First-principles data

Task: estimate the r2SCAN meta-GGA result for Mg₈Rh₂Cu in C2/m.
Answer: R at λ = 450 nm 62 %, R at λ = 550 nm 63 %, R at λ = 633 nm 60 % and R at λ = 650 nm 60 %

Q: What does r2SCAN meta-GGA give for MgNi₆In₈ in R-3?
A: The R at λ = 450 nm is 49 %, the R at λ = 550 nm is 50 %, the R at λ = 633 nm is 49 % and the R at λ = 650 nm is 49 %.

Task: estimate the r²SCAN+rVV10 result for NaAg5Cl8 in I-4.
Answer: R at λ = 450 nm 6 %, R at λ = 550 nm 7 %, R at λ = 633 nm 4 % and R at λ = 650 nm 5 %

Task: estimate the r2SCAN meta-GGA result for Sc₆MnGa₂ in P-62m.
Answer: R at λ = 450 nm 43 %, R at λ = 550 nm 42 %, R at λ = 633 nm 45 % and R at λ = 650 nm 47 %